Simulation summary

When the (21-32) Au2Pd3Ba surface in P6/mmm, #191 is calculated with r2SCAN meta-GGA, the surface energy σ is 1.2 J/m².
When the (01-12) BeRu3V2 surface in P-3m1, #164 is calculated with r2SCAN meta-GGA, the surface energy σ is 3.2 J/m².
We ran r2SCAN meta-GGA on the (021) OsMnDy surface in Cmcm, #63 and found that its surface energy σ is 1.8 J/m².
We ran r2SCAN meta-GGA on the (111) RuNi3Si4 surface in Pm, #6 (spin-unpolarized) and found that its surface energy σ is 2.0 J/m².
We ran r2SCAN meta-GGA on the (31-1) surface of Na5V2N5 in C2/m (remark: perhaps lowered by a distortion) and found that its surface energy σ is 0.7 J/m².
When the (01-18) surface of V4C3H in R-3m is calculated with r2SCAN meta-GGA, the surface energy σ is 2.0 J/m².
When the (01-18) Ti3HfCN3 surface in R3m, #160 is calculated with r2SCAN meta-GGA, the surface energy σ is 1.6 J/m².
When the (111) monoclinic BiBaO3 surface in C2/m, #12 is calculated with r2SCAN meta-GGA, the surface energy σ is 0.6 J/m².
We ran r2SCAN meta-GGA on the (110) InCl3 surface in Cmcm, #63 and found that its surface energy σ is 0.1 J/m².
When the (101) IrNiMg surface in Imma, #74 is calculated with r2SCAN meta-GGA, the surface energy σ is 1.8 J/m².
When the (001) AlMo2Ge3 surface in P1, #1 is calculated with r2SCAN meta-GGA, the surface energy σ is 1.9 J/m².
We ran r2SCAN meta-GGA on the (02-21) surface of boron carbide (B13C2) and found that its surface energy σ is 3.0 J/m².
We ran r2SCAN meta-GGA on the (110) surface of ScZrAu4 in P4/mmm and found that its surface energy σ is 1.2 J/m².
We ran r2SCAN meta-GGA on the (100) surface of Ti8O2N3 in C2/m and found that its surface energy σ is 1.9 J/m².
When the (001) RuMg3Sc2 surface in P4/mmm, #123 is calculated with r2SCAN meta-GGA, the surface energy σ is 0.8 J/m².
We ran r2SCAN meta-GGA on the (001) surface of B19 MoRh in Pmma and found that its surface energy σ is 2.3 J/m².